Within DFT-r2SCAN, tetragonal TiGeO4 [P-4m2] is found to have a calculated energy band gap of 2.7 eV.
Within OFR2, hexagonal Pd3Cd [P6_3/mmc] is found to have a formation energy from the elements of -0.2 eV/atom.
Within MACE-MPA-0 (machine-learned potential), rhombohedral MgIn2SiO6 [R-3] is found to have a G_Hill of 87.17 GPa, an E_VRH of 219.1 GPa, a C11 of 315.1 GPa, a C12 of 122.7 GPa, a C13 of 57.16 GPa and a C33 of 265.9 GPa.
δ′-dititanium nitride (+0.75% biaxial strain in the (110) plane) was studied in DFT-r2SCAN, where its calculated energy band gap equals 0.0 eV.
orthorhombic Cu2SnTe3 [Imm2] (at 2 GPa) was studied in PET-OMat-S (machine-learned potential), where its mean atomic volume equals 28 Å³/atom.
tetragonal calcium nickel nitride [P4_2/mmc] was studied in DFT-PBEsol, where its bulk elastic modulus equals 118 GPa.
CaO2 [Fm-3m] was studied in SCAN (remark: doubtful: it includes the strain energy of another functional's geometry), where its total energy with respect to the I4/mmm structure equals 766.9 meV/atom.
cubic CaMoF6 [Fm-3m] was studied in DFT-PBEsol, where its formation energy from the elements equals -3.0 eV/atom.